First-principles data

Compound; System; Method; Remark; Result
m-HfO2; Os substitutional on Hf (Os_Hf), charge -1, spin 1/2, about C1 symmetry, nucleus: O with 3 Hf at 2.13 to 2.24 Å and 1 Os at 2.21 Å, 2.21 Å from the atom with the most spin; PBEsol on HSE06 geometries; -; "¹⁷O Fermi contact term -6.10 MHz; electron–nuclear dipolar coupling constant T for ¹⁷O (A∥ = A_iso + 2T) -2.45 MHz; ¹⁷O quadrupolar coupling constant CQ -2.53 MHz; N↑ − N↓ in the atom's Voronoi cell 0.018 electrons"
sapphire (Al2O3); Y substitutional on Al neighboring a Zr substitutional on Al (Y_Al–Zr_Al), charge 0, spin 1/2, about C3 symmetry, nucleus: O with 2 Al at 1.83 to 1.84 Å, 1 Zr at 2.16 Å and 1 Y at 2.28 Å, 2.16 Å from the atom with the most spin, mean of 3 alike; hybrid DFT (HSE06); -; "¹⁷O Fermi contact term -4.23 MHz; electron–nuclear dipolar coupling constant T for ¹⁷O (A∥ = A_iso + 2T) -3.84 MHz; ¹⁷O quadrupolar coupling constant CQ -3.39 MHz; η_EFG 0.49; N↑ − N↓ in the atom's Voronoi cell 0.043 electrons; l = 1 component of the spin population in the atom's PAW sphere 0.010 electrons"
monoclinic ZrO2; Nb substitutional on Zr neighboring the H interstitial (Nb_Zr–H_i), charge -1, spin 1/2, about C1 symmetry, nucleus: O with 3 Zr at 2.13 to 2.23 Å and 1 Nb at 2.24 Å, 2.24 Å from the atom with the most spin; r2SCAN on HSE06 geometries; in a test radical the isotropic part was over 25% off the all-electron value; "¹⁷O Fermi contact term -2.16 MHz; electron–nuclear dipolar coupling constant T for ¹⁷O (A∥ = A_iso + 2T) -3.01 MHz"